DFT results

compound	space group	system	functional	remark	gallium-69 contact hyperfine constant [MHz]	anisotropic part (A∥ − a_iso)/2 of the ⁶⁹Ga hyperfine interaction [MHz]
gallium mononitride (GaN)	-	substitutional lithium impurity at the gallium site complexed with a substitutional arsenic impurity at the nitrogen site (LiGa–AsN), charge -1, spin 1/2, about C3v symmetry, nucleus: Ga with 4 N at 1.90 to 1.97 Å and 1 Li at 2.64 Å, 4.64 Å from the atom with the most spin, mean of 3 alike	HSE06	the isotropic part lacks core polarization	0.35	3.10
beta-Ga2O3	C2/m	Li on Ga's site next to interstitial H, charge +1, spin 1, on the Ga site with 4 O at a mean 1.84 Å, about Cs symmetry, nucleus: Ga with 4 O at 1.82 to 1.89 Å, 1.89 Å from the atom with the most spin, mean of 2 alike	PBEsol on HSE06 geometries	the isotropic part lacks core polarization	-34.3	0.71